First-principles data

r2SCAN predicts that SrRhPdSi2 [I-4m2] has a Sr 4d PDOS at EF (states/eV/Sr atom) of 0.43, a Rh 4d PDOS at EF (states/eV/Rh atom) of 0.80, a Pd 4d PDOS at EF (states/eV/Pd atom) of 0.43 and a Si 3p PDOS at EF (states/eV/Si atom) of 0.47.
r2SCAN predicts that IrGa [No. 12] has an Ir 5d PDOS at EF (states/eV/Ir atom) of 0.30, a Ga 4s PDOS at EF (states/eV/Ga atom) of 0.020 and a Ga 4p PDOS at EF (states/eV/Ga atom) of 0.091.
r2SCAN gives La3AuGe3 [Imm2] a La 5d PDOS at EF (states/eV/La atom) of 0.59, a La 4f PDOS at EF (states/eV/La atom) of 0.062, an Au 5d PDOS at EF (states/eV/Au atom) of 0.055, a Ge 4s PDOS at EF (states/eV/Ge atom) of 0.024 and a Ge 4p PDOS at EF (states/eV/Ge atom) of 0.16.
r2SCAN gives SrMg2In9 [No. 123] a Sr 4d PDOS at EF (states/eV/Sr atom) of 0.51, an In 5s PDOS at EF (states/eV/In atom) of 0.11 and an In 5p PDOS at EF (states/eV/In atom) of 0.35.
r2SCAN predicts that LaGaGe2 [No. 123] has a La 5d PDOS at EF (states/eV/La atom) of 0.28, a La 4f PDOS at EF (states/eV/La atom) of 0.13, a Ga 4s PDOS at EF (states/eV/Ga atom) of 0.098, a Ga 4p PDOS at EF (states/eV/Ga atom) of 0.19, a Ge 4s PDOS at EF (states/eV/Ge atom) of 0.033 and a Ge 4p PDOS at EF (states/eV/Ge atom) of 0.37.
r2SCAN predicts that Y3IrGa5 [No. 189] has an Y 4d PDOS at EF (states/eV/Y atom) of 0.35, an Ir 5d PDOS at EF (states/eV/Ir atom) of 0.26, a Ga 4s PDOS at EF (states/eV/Ga atom) of 0.019 and a Ga 4p PDOS at EF (states/eV/Ga atom) of 0.21.
r2SCAN predicts that ZrTi2Al [No. 63] has a Zr 4d PDOS at EF (states/eV/Zr atom) of 0.43, a Ti 3d PDOS at EF (states/eV/Ti atom) of 0.53 and an Al 3p PDOS at EF (states/eV/Al atom) of 0.097.
r²SCAN+rVV10 predicts that Y3Ag3SnSe8 [No. 166] has an Ag 4d PDOS at EF (states/eV/Ag atom) of 0.045, an Y 4d PDOS at EF (states/eV/Y atom) of 0.012, a Sn 5s PDOS at EF (states/eV/Sn atom) of 0.018, a Sn 5p PDOS at EF (states/eV/Sn atom) of 0.001 and a Se 4p PDOS at EF (states/eV/Se atom) of 0.064.
r2SCAN predicts that BaAg2Si2 [No. 129] has a Ba 5d PDOS at EF (states/eV/Ba atom) of 0.44, an Ag 4d PDOS at EF (states/eV/Ag atom) of 0.10 and a Si 3p PDOS at EF (states/eV/Si atom) of 0.60.
r2SCAN predicts that ZnMnN [No. 8] has a Zn 3d PDOS at EF (states/eV/Zn atom) of 0.012, a Mn 3d PDOS at EF (states/eV/Mn atom) of 0.51 and a N 2p PDOS at EF (states/eV/N atom) of 0.19.
r2SCAN predicts that Fe2Pd3Cu [No. 123] has a Fe 3d PDOS at EF (states/eV/Fe atom) of 1.00, a Pd 4d PDOS at EF (states/eV/Pd atom) of 0.29 and a Cu 3d PDOS at EF (states/eV/Cu atom) of 0.21.
r2SCAN predicts that Ca2YCu9 [P63/mmc] has a Ca 3d PDOS at EF (states/eV/Ca atom) of 0.52, an Y 4d PDOS at EF (states/eV/Y atom) of 1.06 and a Cu 3d PDOS at EF (states/eV/Cu atom) of 0.10.